DFT results

r²SCAN+rVV10 run on ZrSSe (Se/Zr/S, bottom to top) atop monolayer HfSe2, AbC BaC stacking, stacking written from the bottom layer up, anion sites capitalized, lattice mismatch fully accommodated by strain (remark: not checked against measurements) finished: theoretical band gap = 0.8 eV
HSE06 on r²SCAN+rVV10 geometries run on HfO2:Er (Pca2₁, 6.25% cation-site substitution, 1.56% of O sites vacant for charge balance), film orientation (001), biaxial strain 0%, one Hf30Er2O63 SQS, switching path: uniform, via tetragonal (remark: the tetragonal structure is no minimum here, so the path may pass by others; 4f levels left out) finished: theoretical band gap (at the transition state) = 5.4 eV
HSE06 on r²SCAN+rVV10 geometries run on polar Pca2₁ Hf0.5Zr0.5O2 with cation-site fractions of 3.12% Al and 3.12% P, fully relaxed at zero stress, one Hf15Zr15AlPO64 special quasirandom structure, uniform switching path that exchanges the polar and spacer layers (remark: the band's highest image may be no saddle; another path to the same state is lower) finished: theoretical band gap (at the transition state) = 5.7 eV
HSE06 on r²SCAN+rVV10 geometries run on polar Pca2₁ Hf0.5Zr0.5O2 with cation-site fractions of 6.25% Al and 6.25% Ta, epitaxial constraint: polar phase (001), biaxial strain +2%, orientation of lowest energy for this phase, 1 SQS, Hf14Zr14Al2Ta2O64 (remark: not checked against measurements) finished: theoretical band gap (counting any defect levels) = 5.4 eV